Formula & Symmetry & System & Functional & Remark & Result \\
\hline
Mo(110)-(2×1)-O (θ = 1/2, 3-fold hollow sites) & - & surface Mo atom (bonded to O and 10 Mo, and to N of the adsorbate; 1.0 Å below the adsorbate-free surface's top heavy atom) beside reacted N2O (split into N2 (on Mo) and O (on Mo)), at a coverage of 0.89/nm² & RPBE ΔSCF on r2SCAN+rVV10 geometries & other products may be lower & core-level Mo 3d5/2 binding energy (from the Fermi level, calibrated to one measured line) 228.02 eV; core-level Mo 3d5/2 binding-energy shift (relative to the substrate's own line) 0.12 eV \\
crystalline Ge(001) with a nitrided GeO$_2$ overlayer & - & Ge atom (bonded to 4 Ge at 2.46 to 2.57 Å; 2.0 Å into the Ge from the interface) in a stack & HSE06 ΔSCF & atoms' shifts narrowly missed their lab check; one small model of the interface & core-level Ge 2p binding-energy shift (relative to the mean line inside the Ge) 0.02 eV \\
ordered In$_{0.125}$Al$_{0.875}$N & Cm, #8 & silver-on-indium substitution, chemically ordered alloy & r²SCAN & - & distance from the Ag atom to its nearest neighbour, N (charge -2) 2.20 Å; displacement of the Ag atom from the lattice site (charge -2) 0.14 Å \\
the gas-phase dissociative electron attachment e⁻ + Mo(MeCp)(CO)(NO) → Mo(CO)(NO)⁻ + MeCp & - & - & r2SCAN-D4//ωB97X-D3(BJ) & not checked against measurements & thermochemical threshold energy at 0 K 3.02 eV \\
VSi$_2$ (vanadium silicide) & P6$_2$22, #180 & silicon vacancy & RPBE & the same calculation in r2SCAN missed its lab check on diffusion in compounds & effective formation energy (stoichiometric crystal at 300 °C) 1.92 eV \\
gaseous SiOBr & - & name: bromooxosilicon & CCSD(T)//ωB97X-D3(BJ) & - & adiabatic ionization energy 9.01 eV \\
wurtzite-type Al$_{0.75}$Sc$_{0.25}$N substituted with magnesium on 18.8% of the cation sites and compensating nitrogen vacancies on 6.25% of the nitrogen sites & - & stress-free, Al$_{27}$Sc$_{12}$Mg$_9$N$_{45}$ SQS supercell, one configuration & r2SCAN+rVV10 & this method missed its lab check & optical permittivity perpendicular to c 4.99; optical permittivity along c 5.50 \\
gas-phase dissociative electron attachment e⁻ + tBu-dad → (CH3)3CNCHCNC(CH3)3 + H⁻ & - & parent molecule: 1,4-di-tert-butyl-1,4-diazabutadiene & ωB97M-V//ωB97X-D3(BJ) & not checked against measurements & thermochemical threshold energy at 0 K 3.22 eV \\
symmetric (101)[010] tilt GB in CuAl$_2$ (θ phase) decorated with B interstitials & - & 1.08 at/nm² of solute & LAK + Landauer transport & the same calculation in r2SCAN missed its lab check on pure metals' clean boundaries; a lower structure of the clean boundary exists; may not be converged & specific resistance added to the clean boundary's 0.075 fΩ m²; specific resistance 0.752 fΩ m²; mean electron reflection probability 41.9 %; Landauer conductance per area 0.5568 ×10¹⁵ S/m² \\
Sr-Tl compound Sr$_3$Tl$_5$ & Cmcm, #63 & r2SCAN-optimized geometry with lattice parameters b < a < c & r2SCAN + Boltzmann transport with a constant relaxation time & this method missed its lab check on Hall coefficients for a constant mean free path; a component's sign depends on the scattering that is assumed & ordinary weak-field Hall coefficient at 295 K (negative if electron-like) (field along a) -2.62 ×10⁻¹⁰ m³/C; ordinary weak-field Hall coefficient at 295 K (negative if electron-like) (field along b) -3.08 ×10⁻¹⁰ m³/C; ordinary weak-field Hall coefficient at 295 K (negative if electron-like) (field along c) -0.647 ×10⁻¹⁰ m³/C; ordinary weak-field Hall coefficient at 295 K (negative if electron-like) (averaged over directions) -2.12 ×10⁻¹⁰ m³/C \\
hydroxylated alpha-Al$_2$O$_3$ (0001) carrying 15.3 × 10¹⁴ bridging OH/cm² & - & band of the O-H stretch of weakly hydrogen-bonded OH bonded to two Al (3 modes per cell) at the reacting site after the step O-H* + HfCl4 → O-HfCl3* + HCl, computational cell 1.4 nm² in area & rev-vdW-DF2 & not checked against measurements; the product may have lower forms & infrared intensity (per cell, field normal to the surface) 250 km/mol \\
reaction Ir(EtCp)(chd)* + O* → Ir(cyclo[CH2CHCHCHCHCH])(EtCp)* + OH* on Ir(211) & - & chd: 1,3-cyclohexadiene & harmonic transition-state theory on rev-vdW-DF2 & this method missed its lab check on barriers; a much lower path may exist & log10 of the forward rate constant in s⁻¹ (200 °C, per site at unit coverages) -6.1; log10 of the forward rate constant in s⁻¹ (300 °C, per site at unit coverages) -2.9; log10 of the forward rate constant in s⁻¹ (400 °C, per site at unit coverages) -0.6; log10 of the backward rate constant in s⁻¹ (300 °C, per site at unit coverages) -11.5 \\
reaction BrCN⁺(g) → CN(g) + Br⁺(g) & - & parent molecule: cyanogen bromide & ωB97M-V//ωB97X-D3(BJ) & not checked against measurements & dissociation energy at 0 K 4.01 eV \\
gas-phase reaction RuOF2 → RuOF + F & - & - & optB88-vdW//PBE0-D3(BJ) & not checked against measurements; a ground state's spin is unsure & reaction enthalpy at 298 K 456.4 kJ/mol \\
a-SiO$_2$ (4.1 OH/nm²) & - & reaction O-H* + MoO2Cl2 → O-MoO2Cl* + HCl at a full inhibitor layer of pinacolborane (bound by HBpin + H* → BC6H12O2* + H2; 2.8 per nm²), 1.45 nm² of surface per supercell & optB88-vdW//r2SCAN+rVV10 & not checked against measurements; one patch of a glass that a learned potential made; the reference layer relaxed to a lower form; the slab has a lower form & transition-state energy (relative to the separated reactants) 1.14 eV; activation barrier (from the adsorbed state) 1.75 eV; reaction energy (from the separated reactants to the adsorbed products) 1.00 eV; reaction energy (from the separated reactants to the separated products) 0.94 eV \\
aqueous cleavage of the Si-O bond of Si(CH3)3-OSi(OH)3 (a cluster model of a silylated oxide or low-k film) by HF & - & 3 additional explicit water molecules, 1 M etchant, associative mechanism & LC-ωPBE-D3(BJ)/SMD//B3LYP-D4 & this method missed its lab check; in ωB97M-V/SMD it lies below a neighboring minimum, so is no barrier from that side & Gibbs energy of the first transition state relative to the separated reactants (Si-F forms and 2 H transfers, 25 °C) 104.4 kJ/mol; Gibbs energy of the second transition state relative to the separated reactants (Si-O breaks and 2 H transfers, 25 °C) 105.3 kJ/mol \\
clean (0001) surface of Ru & - & reaction SiH2Cl* → SiH2* + Cl* (further dissociation; following SiH2Cl2 → SiH2Cl* + Cl*; the grafted Si is bonded to three Ru of the surface), slab model with a 1.01 nm² lateral cell & RPBE//r2SCAN+rVV10 & not checked against measurements; a ligand had already left the adsorbed group, unlike in the equation; the starting fragment isn't quite the equation's & reaction energy 0.13 eV; reaction energy (to the product, at the best site found) -0.04 eV \\
Cl/RuAl(100) adlayer system with atomic Cl on the Al termination & - & slab area 1.07 × 10⁻¹⁴ cm² per cell & RPBE//rev-vdW-DF2 & not checked against measurements & mean formation energy per adsorbate (0.9 per nm², against Cl2(g)) -2.62 eV; mean formation energy per adsorbate (3.7 per nm², against Cl2(g)) -2.42 eV; mean formation energy per adsorbate (5.6 per nm², against Cl2(g)) -2.28 eV; mean formation energy per adsorbate (7.4 per nm², against Cl2(g)) -2.17 eV; mean formation energy per adsorbate (9.3 per nm², against Cl2(g)) -1.88 eV; mean formation energy per adsorbate (10.2 per nm², against Cl2(g)) -1.67 eV \\
amorphous phase of InGaZnO$_4$ (3 K/ps quench) & - & In atom (with a share of the trapped electrons; neighbours O at 2.11, 2.26, 2.28 and 2.52 Å; nearest metal Ga at 2.64 Å; 2.87 Å from the defect) at interstitial H (charge -1; as a hydroxyl; nearest metals Ga at 2.4 Å, Ga at 2.4 Å, In at 2.6 Å, In at 2.7 Å and In at 2.9 Å) & HSE06 on r2SCAN geometries & such values missed their lab check, which had only other elements; a learned potential made the glass; metals trap two of the electrons, and in HSE06 such forms are almost never as stable as charge +1 & quadrupole coupling C_Q of ¹¹⁵In -441 MHz; field-gradient asymmetry η 0.63 \\
CH$_2$CHCH$_2$ overlayer on NiSi(010) (mixed Ni/Si termination, b < a < c) & - & slab area 1.16 × 10⁻¹⁴ cm² per cell & RPBE//rev-vdW-DF2 & not checked against measurements & mean formation energy per adsorbate (0.9 per nm², against CH4(g) and H2(g)) 2.73 eV; mean formation energy per adsorbate (2.6 per nm², against CH4(g) and H2(g)) 2.88 eV; mean formation energy per adsorbate (3.5 per nm², against CH4(g) and H2(g)) 3.19 eV; mean formation energy per adsorbate (4.3 per nm², against CH4(g) and H2(g)) 3.32 eV; mean formation energy per adsorbate (5.2 per nm², against CH4(g) and H2(g)) 3.59 eV; mean formation energy per adsorbate (6.9 per nm², against CH4(g) and H2(g)) 4.13 eV \\
gaseous SnMeI2 & - & name: diiodo(methyl)tin & binary-encounter-Bethe (BEB) theory on Hartree-Fock orbitals with an ωB97M-V threshold & not checked against measurements & total electron-impact ionization cross section at 10 eV 0.355 Å²; total electron-impact ionization cross section at 12 eV 2.06 Å²; total electron-impact ionization cross section at 15 eV 5.28 Å²; total electron-impact ionization cross section at 20 eV 9.68 Å²; total electron-impact ionization cross section at 30 eV 14.6 Å²; total electron-impact ionization cross section at 50 eV 17.3 Å² \\
3C-SiC & - & complex formed by a nitrogen-on-carbon substitution and a silicon vacancy, 3C polytype, charge 0, spin 3/2, about C3v symmetry, nucleus: C with 4 Si at 1.88 to 1.90 Å, 2.91 Å from the atom with the most spin, mean of 6 alike & PBEsol on HSE06 geometries & a state with opposed spins is lower; not HSE06's ground state & isotropic ¹³C hyperfine coupling a 5.16 MHz; axial ¹³C hyperfine coupling b (A∥ = a + 2b) 1.65 MHz; net spin on the atom (in its Voronoi cell) 0.046 electrons \\
gaseous AlMe3⁺ & - & doublet, cation of: trimethylaluminium (TMA) & ωB97X-D3(BJ) & - & Hirshfeld charge on the Al atom 0.76 e; least positive Hirshfeld charge on one methyl ligand -0.03 e; most positive Hirshfeld charge on one methyl ligand 0.30 e; Hirshfeld spin population on the Al atom 0.13; lowest Hirshfeld spin population on one methyl ligand 0.06; highest Hirshfeld spin population on one methyl ligand 0.74 \\
a-InGaZnO (In:Ga:Zn = 3:1:2) & - & Zn atom (bonded to 4 O; 3.73 Å from the defect) at an O vacancy holding one H (charge -1; as H on metal; the missing O was bonded to 1 In, 1 Ga and 2 Zn; nearest metals Zn at 1.9 Å, Ga at 1.9 Å, Zn at 2.4 Å, In at 3.2 Å and Ga at 3.4 Å) & r²SCAN & such values missed their lab check; a learned potential made the glass; it may ionize in a larger cell; metals trap two of the electrons, and in HSE06 such forms are almost never as stable as charge +1 & quadrupole coupling C_Q of ⁶⁷Zn 17.1 MHz; field-gradient asymmetry η 0.53 \\